MACE-MPA-0 (machine-learned potential) predicts that ordered Cd0.25Hg0.75S0.25Te0.75 in Pmm2 has a formation energy from the elements of -0.24 eV atom⁻¹.

DFT (LDA) gives the (111) surface of fluorite-type CoSi2 in Fm-3m (18.6 Å film) a work function Φ of 5.29 eV. Experimentally, CoSi2 (Fm-3m) has a work function of 4.55 eV (polycrystal).

DFT-PBEsol gives Ge in P-3m1 (under +1.5% of biaxial strain in the (0001) plane) an a of 4.068 Å and a lattice parameter c of 6.570 Å.

DFT (r2SCAN) gives the (11-20) face of CuAl in R-3m (4.1 Å film) a specific surface energy of 1.43 J/m².

MACE-MPA-0 (machine-learned potential) gives neutral V_N in HfNbCN in P-6m2 (32-atom cell, from the pure elements) a ΔE_f of 2.20 eV.

DFT-PBEsol gives InGaS3 in R32 a cell volume per atom of 19.9 Å3/atom.

PET-OMat-S (machine-learned potential) predicts that a two-dimensional (2D) nanosheet of Ga6Se3Te2S has a mean 2D Young's modulus of 61.19 N/m.

DFT-PBEsol predicts that Na substituting for Sr in Sr2TiTaO6 in P4/mmm (1 in 8) has an a of 3.959 Å, a lattice parameter c of 7.919 Å, an average distance from the impurity site to the 12 nearest atoms of 2.843 Å and a relative change in volume per atom of -0.645 %.

PW91 predicts that ordered ZrSi0.5Ge1.5 in Cm has a formation energy from the elements of -0.59 eV atom⁻¹.

DFT (r2SCAN) predicts that yttrium nickel borocarbide in I4/mmm has an electronic DOS in a window of about ±0.2 eV centered on the Fermi energy of 0.486 states/eV per atom.

DFT-PBE predicts that the (10-10) face of Mg5Ge in R32 (6.3 Å film) has a work function Φ of 3.71 eV.

DFT-PBE predicts that CoAl7 in P-1 has an electronic DOS in a window of about ±0.4 eV centered on the Fermi energy of 0.450 states/eV per atom.

HSE06@PBE gives the (110) face of bismuth orthotantalate in I4_1/amd (5.3 Å film) an ionization potential (IP) of 8.51 eV.

DFT (r2SCAN) predicts that the (100) face of Ta5VC6 in C2/m (6.6 Å film) has an electronic DOS in a window of about ±0.2 eV centered on the Fermi energy of 0.378 states/eV per atom.

DFT-PBE predicts that a sheet of Hf2SeS3 has a mean nearest-neighbour (NN) spacing of 2.569 Å, a thickness between the outermost atoms of 3.060 Å, an a of 3.676 Å, a b lattice parameter of 6.357 Å, a S–neighbour distance averaged over the 3 closest atoms of 2.551 Å and a Se–neighbour distance averaged over the 3 closest atoms of 2.687 Å.

SevenNet-0 (machine-learned potential) predicts that LaB4C2 in P4/mmm has a cell volume per atom of 9.7 Å3/atom.

DFT (r2SCAN) gives ordered Ge0.125Si0.875 in I-42m an a of 5.465 Å and a lattice parameter c of 10.93 Å.

DFT-PBE predicts that neutral Zn_Mg (site 2 of 3) in ordered Mg0.75Cd0.125Zn0.125O in P4/mmm (32-atom cell, from the pure elements) has a ΔE_f of 2.82 eV.

PET-OMat-S (machine-learned potential) gives the (010) face of ordered NiGe0.5Si0.5 in P2_1/m (8.4 Å film) a specific surface energy of 1.50 J/m².

rev-vdW-DF2 predicts that As_Te (next to 3 Pt) in PdPtTe2 in R3m (25% As) has an electronic DOS in a window of about ±0.4 eV centered on the Fermi energy of 0.506 states/eV per atom.

revPBE gives the (010) face of NbIrGe in Pnma (3.9 Å film) an electronic DOS in a window of about ±0.2 eV centered on the Fermi energy of 0.903 states/eV per atom.

HSEsol gives rutile TiO2 in P42/mnm a calculated min. direct gap of 3.336 eV. As measured, it has a smallest direct gap of 3.2 eV (rutile).

DFT-PBE gives the (11-20) face of ordered AlP0.6As0.4 in R3m (4.0 Å film) a calculated band gap of 2.14 eV.

MACE-MPA-0 (machine-learned potential) gives the (100) face of IrCo6 in C2/m (12.4 Å film) a specific surface energy of 2.32 J/m².